DFT results

attack of aqueous OH⁻ on the SiGeSn cluster model Si(SiH<sub>3</sub>)(SnH<sub>3</sub>)(OH)-SiH<sub>3</sub> with cleavage of the Si–Si bond, 3 additional explicit H₂O, etchant at 1 mol L⁻¹, associative reaction path / ωB97M-V/C-PCM//B3LYP-D4 (remark: this method missed its lab check) / Gibbs free energy barrier at 25 °C (largest rise from the reactants or any preceding minimum): 50.4 kJ mol⁻¹ / log10 of the pseudo-first-order Eyring rate constant per bond in s⁻¹ at 25 °C and 1 mol/L etchant: 4.0
perovskite compound BaSnO<sub>3</sub>, (110) film at -2% biaxial strain, space group Cmmm / HSE06 on r2SCAN+rVV10 geometries (remark: not checked against measurements; functionals give different space groups) / theoretical band-gap energy: 2.97 eV
a free-standing (101) film of 8 cation layers cut from polar orthorhombic (Pca21) ZrO2, polar axis c, with 1 HCl taken up on each face per 37 Å² cell, faces named by its polarization as cut / r2SCAN+rVV10 (remark: not checked against measurements; the film left that phase as it relaxed, and what it became depends on the search) / surface excess energy per unit area relative to the parent crystal and gaseous HCl at 0 K, averaged over both sides: 0.829 J m⁻² / ΔE vs. bulk m-phase (P21/c) and free HCl at 0 K: 274.5 meV per cation / total-energy change on adsorption per HCl added to the pristine slab (negative if stabilizing): -3.042 eV
Ga dangling bond (backed by two As and one O) with added H near the interface of Al2O3 on Ga-terminated GaAs(001), 0.7 Å below interface 1 on the GaAs side, top Al<sub>2</sub>O<sub>3</sub>/cation-terminated GaAs(001) interface / HSE06 (remark: one site in one model; a lower structure may be missing; not checked against measurements) / final-minus-initial energy of the passivation reaction, exchanging atoms with molecular H<sub>2</sub>, at E<sub>F</sub> = E<sub>v</sub> + E<sub>g</sub>/2 of GaAs: -0.34 eV
an isolated pair of neutral Cl and Lu atoms, lowest electronic state found, positive if the Lu end is positive / scalar-relativistic r2SCAN / permanent dipole moment (PDM) at R = 1.3 Å: -0.03 D / permanent dipole moment (PDM) at R = 1.4 Å: 0.55 D / permanent dipole moment (PDM) at R = 1.5 Å: 0.77 D / permanent dipole moment (PDM) at R = 1.6 Å: 0.79 D / permanent dipole moment (PDM) at R = 1.8 Å: 0.74 D / permanent dipole moment (PDM) at R = 2 Å: 1.01 D
MgO (Fm-3m), As on O's site, neutral, 1 unpaired electron / PBEsol (partly with r2SCAN force constants) + T-matrix and Boltzmann transport (remark: the same calculation in r2SCAN missed its lab check; leaves out scattering by the defect's spin or reorientation; sensitive to a small gap between the defect's levels) / critical defect concentration for a 10% drop in κ<sub>L</sub> at 300 K: 1.1e+19 cm^-3 / critical defect concentration for a 50% drop in κ<sub>L</sub> at 300 K: 1.7e+20 cm^-3
AlH<sub>2</sub>(N(CH<sub>3</sub>)<sub>3</sub>) surface species on Ru(0001) / rev-vdW-DF2 / minimum adsorbate–surface Al–Ru distance: 2.42 Å / minimum adsorbate–surface H–Ru distance: 1.72 Å / intramolecular Al–N bond length of the adsorbed species: 2.00 Å / intramolecular C–N bond length of the adsorbed species: 1.49 Å / intramolecular Al–H bond length of the adsorbed species: 1.87 Å
polar o-phase (Pca21) HfO<sub>2</sub> (101) film with 8 layers of metal ions and vacuum on both sides, biaxially strained by -1.5%, positive and negative faces capped with OH⁻ and H⁺ respectively, 1 of each per 35 Å² cell, polar axis [001] / one-shot HSE06 on r2SCAN+rVV10 orbitals and geometries (remark: not checked against measurements) / surface energy σ (mean of both faces, relative to the equally strained crystal and free H2O at 0 K): 1.20 J m⁻² / energy relative to the bulk monoclinic (P21/c) phase without strain and free H2O at 0 K: 425.1 meV per cation / E<sub>bulk</sub>(parent crystal, same strain) − E<sub>bulk</sub>(monoclinic P21/c, unstrained): 94.5 meV per cation
Y-doped wurtzite Al<sub>0.75</sub>Sc<sub>0.25</sub>N with Y on 16.7% of cation sites, stress-free, Al<sub>28</sub>Sc<sub>12</sub>Y<sub>8</sub>N<sub>48</sub> SQS supercell, one configuration / LDA (remark: the same calculation in r2SCAN+rVV10 missed its lab check) / electronic dielectric constant in the basal plane: 5.69 / high-frequency dielectric constant parallel to the c axis: 5.92
reaction in which H<sub>2</sub>O<sub>2</sub> oxidizes the Ge–Si bond of Ge(OSiH<sub>3</sub>)(SiH<sub>3</sub>)<sub>2</sub>-SiH<sub>3</sub>, a molecular model of SiGe underneath its native oxide, in water, reactants plus 3 explicit H2O, etchant conc. 1 M, multistep oxidative route / PBE0-D3(BJ)/SMD//B3LYP-D4 (remark: this method missed its lab check; in ωB97M-V/SMD it lies below a neighboring minimum, so is no barrier from that side) / relative Gibbs energy of TS1 (Si-O bond forming and H transfer, 25 °C, separated reactants taken as zero): 64.5 kJ mol⁻¹
Y-doped wurtzite AlN with Y on 16.7% of cation sites, (0001) film, 0% epitaxial strain, one Al<sub>40</sub>Y<sub>8</sub>N<sub>48</sub> SQS supercell / r2SCAN (remark: the same calculation in r2SCAN+rVV10 missed its lab check) / electronic dielectric constant in the basal plane: 4.70 / high-frequency dielectric constant parallel to the c axis: 4.83
free-standing (110) slab of tetragonal (P42/nmc) Hf<sub>0.5</sub>Zr<sub>0.5</sub>O<sub>2</sub> with 6 cation layers, indexed on a 3.6 × 3.6 × 5.2 Å cell, Hf and Zr in alternate planes, 2×1 cell, bare, held to its symmetry / r2SCAN+rVV10 (remark: this method missed its lab check; keeps its phase only while its symmetry is held) / bulk-referenced out-of-plane strain between cation planes 1 and 2 (labeled from the surface, two-face average): 2.4 % / bulk-referenced out-of-plane strain between cation planes 2 and 3 (labeled from the surface, two-face average): 1.1 % / bulk-referenced out-of-plane strain between cation planes 3 and 4 (labeled from the surface, two-face average): 0.7 %
two-step thermal ALD of IrSi on the Si termination of IrSi(011) (axis convention b < a < c) with the IrF<sub>6</sub> half-cycle followed by the SiH<sub>2</sub>I<sub>2</sub> half-cycle, doses: 10 Pa for 2 s then 100 Pa for 10 s, with 5 s purges / a mean-field microkinetic model on r2SCAN+rVV10//rev-vdW-DF2 (worse than guessing on published processes) (remark: this model missed its lab check; depends on steps whose barriers are unknown; some by-products' volatility is assumed; saturation is unsure, as dense layers rebuild the surface; a dose's limit may be the assumed depth at some temperatures) / ALD window start temperature (temperature scan 50 to 400 °C): 100 °C / upper temperature limit of the ALD window (scanned from 50 to 400 °C): 100 °C
sapphire (aluminum(III) oxide), pair made of hydrogen at an interstitial site and a vacant aluminum site (H<sub>i</sub>–Va<sub>Al</sub>), charge -1, spin 1/2, about C1 symmetry, nucleus: H with 1 O at 0.98 Å, part of the defect, 2.49 Å from the atom with the most spin / DD-PBE0 on HSE06 geometries / ¹H isotropic hyperfine coupling constant: -0.27 MHz / electron–nuclear dipolar coupling A<sub>dip</sub> of ¹H (A∥ = A<sub>iso</sub> + 2A_dip): 5.20 MHz / Voronoi spin population of the atom: 0.005 electrons
the gas-phase reaction Rh(EtCp)(chd) → Rh(cyclo[CH2CHCHCHCHCH])(EtCp) + H, chd: 1,3-cyclohexadiene / a collision-limit estimate on r2SCAN-D4//PBE0-D3(BJ) with Lindemann falloff (remark: not checked against measurements) / lg(k<sub>upper</sub> / s⁻¹) at 300 °C, 100 Pa of N<sub>2</sub>: -12.6
monoclinic gallium sesquioxide, carbon at an interstitial site (C<sub>i</sub>), overall spin moment 0 μB when the defect charge is +2, 1 μB when it is +1 / r2SCAN (remark: one charge is never the lowest (negative U); such values missed their lab check) / lattice relaxation energy in charge state +2, starting from the relaxed structure of charge state +1: 1.41 eV / HR factor, q = +2, starting at the q = +1 geometry: 32 / effective phonon energy ħΩ in charge state +2, along the +2/+1 configuration coordinate: 40 meV / effective phonon energy ħΩ in charge state +1, along the +2/+1 configuration coordinate: 40 meV
free pair of neutral strontium and niobium atoms, μ < 0 if Nb is δ−, lowest-energy electronic solution found / scalar-relativistic r2SCAN / permanent dipole moment (PDM) at R = 2.2 Å: -2.68 D / permanent dipole moment (PDM) at R = 2.4 Å: -1.20 D / permanent dipole moment (PDM) at R = 2.6 Å: -0.61 D
bare Cu(111) surface, inhibitor layer of trichloro(propyl)silane (bound by Si(nPr)Cl3 → SiC3H7Cl2* + Cl*), slab cell with a surface area of 1.48 nm² / r2SCAN+rVV10 (remark: this method missed its lab check on layers' densities and losses) / ΔE<sub>rxn</sub> per added molecule, 0 → 0.7 nm⁻²: -1.51 eV / ΔE<sub>rxn</sub> per added molecule, 0.7 → 1.3 nm⁻²: -1.68 eV / ΔE<sub>rxn</sub> per added molecule, 1.3 → 2 nm⁻²: -1.65 eV / ΔE<sub>rxn</sub> per added molecule, 2 → 2.7 nm⁻²: -0.25 eV
amorphous InGaZnO_x (In/Ga/Zn molar ratio 1/1/2), O atom (of a hydroxyl; neighbours Zn at 2.06 Å (which has 5 O), Zn at 2.12 Å (5 O), In at 2.20 Å (5 O); H at 0.995 Å; 1.0 Å from the defect) at interstitial H (charge -1; as a hydroxyl; nearest metals In at 2.5 Å, In at 2.6 Å, Zn at 2.6 Å, Zn at 2.8 Å and In at 2.9 Å) / r2SCAN (remark: not checked against measurements; a learned potential made the glass; metals trap two of the electrons, and in HSE06 such forms are almost never as stable as charge +1; without the cell's charged background, about 0.2 eV higher per unit of positive charge; with the core hole its sign may differ) / O 1s binding energy shift without final-state effects, relative to the O average in the defect-free film: -0.05 eV / initial-state O 1s core-level binding energy shift relative to the same atom in the defect-free structure: 0.60 eV
low-density a-InGaZnO<sub>4</sub> (ρ = 5.53 g/cm³), Ga atom (bonded to 4 O at 1.80 to 1.90 Å), defect-free quenched configuration #7 / LAK on r2SCAN geometries (remark: such values missed their lab check; a learned potential made the glass) / quadrupole interaction constant C_Q of the ⁷¹Ga nucleus: 33.7 MHz
WOF<sub>4</sub>* + AlH<sub>3</sub>* → AlH<sub>3</sub>F* + WOF<sub>3</sub>* on W(110) / RPBE//rev-vdW-DF2 / activation barrier with respect to the separately adsorbed reactants: 0.74 eV
SnCl4 adsorbed on Si(100)-(2×1), with one Cl on each dimer atom, coverage 0.85 per nm², intact / r2SCAN+rVV10 / net Bader charge of the adsorbate: 0.00 e / vacuum level shift upon adsorption: 0.10 eV
the reaction Mo(NH2)Br2* + H* → Mo(NH2)Br* + HBr* on Mo/N-terminated β-Mo2N(001) / harmonic transition-state theory on rev-vdW-DF2 (remark: this method missed its lab check on barriers; the program warned about an electronic state; close to its periodic image, so may depend on the cell's size; no saddle, and the path may rise further) / log10(k<sub>rev</sub>/s⁻¹) at 300 °C, per site at unit coverages: 7.4
gaseous CBr3, name: tribromomethyl radical / binary-encounter-Bethe (BEB) theory on Hartree-Fock orbitals with an ωB97M-V threshold (remark: not checked against measurements) / ⟨σ<sub>ion</sub> v⟩ for Maxwellian electrons at kT_e = 2 eV: 4.5e-16 m³/s / ⟨σ<sub>ion</sub> v⟩ for Maxwellian electrons at kT_e = 3 eV: 3.4e-15 m³/s / ⟨σ<sub>ion</sub> v⟩ for Maxwellian electrons at kT_e = 5 eV: 2.1e-14 m³/s / ⟨σ<sub>ion</sub> v⟩ for Maxwellian electrons at kT_e = 10 eV: 1e-13 m³/s